1. gas-phase unimolecular decomposition of the NbOF cation to NbO + F⁺: ωB97M-V//ωB97X-D3(BJ) (remark: not checked against measurements) dissociation energy at 0 K 15.37 eV
2. rearranged form of α-cristobalite SiO2(101) with NH2, after replacing 0.6 NH2 per nm² by Cl, reaction NH2(surface) + HCl(g) → Cl(surface) + NH3(g), periodic surface cell, 1.63 nm² in area: rev-vdW-DF2//r2SCAN+rVV10 (remark: not checked against measurements; the surface is metastable, as it has a lower form) mean reaction energy (from zero up to this coverage) -0.23 eV